First-principles data

Task: estimate the PET-OMat-S (machine-learned potential) result for MgCd4Se5 in I-4.
Answer: lowest optical-branch frequency at the BZ center (negative for an imaginary mode) 47.98 cm^-1

Q: What does HSE06 hybrid DFT give for a B(C) center (next to 3 Mo and 3 Zr) in Zr2TiMoC4 (zirconium titanium molybdenum carbide) in R3m (1 in 16)?
A: The substitution energy is 0.0 eV.

Task: estimate the r2SCAN+D3(BJ) result for a Sb(V) center in TaWV2Se8 (tantalum tungsten vanadium selenide) in Imm2 (1 in 4).
Answer: density of states within about 0.4 eV of the Fermi energy 0.389 states/eV per atom, DOS spin polarization near E_F 9.78 %, total spin moment per cell 3.783 Bohr magnetons and largest on-site spin moment 1.343 Bohr magnetons

Q: What does GFN1-xTB (tight binding) give for a neutral Ge(Si) center (site 4 of 4) in Ge7Si4C in Cm (36-atom cell) (remark: doubtful: the cells may differ in a second way, such as a distortion that only some of them made, so their differences needn't come from the stated change)?
A: The density of states within about 0.4 eV of the Fermi energy is 0.166 states/eV per atom.

Task: estimate the DFT (PBEsol) result for a neutral In-on-Ti antisite in Ti2In2N in R-3m (35-atom cell).
Answer: density of states within about 0.4 eV of the Fermi energy 0.459 states/eV per atom

Task: estimate the DFT (PBEsol) result for intermetallic Rh4PtGa5 (110) in P4/mmm (4.1 Å film).
Answer: theoretical band-gap energy 0.0 eV

Task: estimate the HSE06 hybrid DFT result for a Pd(Au) center in intermetallic AuCu in Pmma (1 in 16).
Answer: density of states within about 0.4 eV of the Fermi energy 0.215 states/eV per atom

Task: estimate the r2SCAN meta-GGA result for intermetallic Pt2Pd7 (10-10) in P-62m (19.7 Å film).
Answer: work function φ 5.4 eV

Q: What does HSE06 hybrid DFT give for ordered Cd0.6Zn0.4Se0.2Te0.8 (100) in I-4m2 (4.4 Å film)?
A: The surface energy per unit area is 0.2 J/m².

Q: What does DFT (PBEsol) give for ordered Ge0.75Si0.25 (110) in I-42d (7.9 Å film, hydrogen-capped)?
A: The excess energy per unit surface area vs. the bulk and free H2 molecules is 0.302 J/m².

Q: What does DFT (PBEsol) give for a Si(Al) center (site 2 of 2) in TiAl4GeO10 in Amm2 (25% Si) (remark: doubtful)?
A: The theoretical widest band gap in the vicinity of the Fermi level is 2.761 eV.

Task: estimate the HSE06 hybrid DFT result for a neutral H(i) center in Al2Ga6N5As3 in P1 (32-atom cell).
Answer: density of states within about 0.4 eV of the Fermi energy 0.081 states/eV per atom